Simulation summary

At the DD-RSH-CAM level, interstitial N in CuAu-ordered GaAlAs2 (space group P-4m2) (an ordered alloy) shows a nearest-neighbour distance dNN of N (neighbour: As), charge +1 of 1.78 Å, a nearest-neighbour distance dNN of N (neighbour: As), charge 0 of 1.81 Å and a nearest-neighbour distance dNN of N (neighbour: Al), charge -1 of 1.78 Å.
According to hybrid DFT (HSE06), the N interstitial (Nᵢ) in AsGeSe (space group Pnna) has a nearest-neighbour distance dNN of N (neighbour: As), charge +1 of 1.86 Å, a nearest-neighbour distance dNN of N (neighbour: As), charge 0 of 1.84 Å and a nearest-neighbour distance dNN of N (neighbour: Ge), charge -1 of 1.87 Å.
According to r2SCAN+rVV10, a substitutional N impurity at the Te site (NTe) in monoclinic arsenic telluride (on the 4i site with 3 As neighbours at a mean 2.80 Å) (remark: this charge state isn't settled) has a nearest-neighbour distance dNN of N (neighbour: As), charge -1 of 1.89 Å and a displacement of N from the lattice site in charge state -1 of 1.02 Å.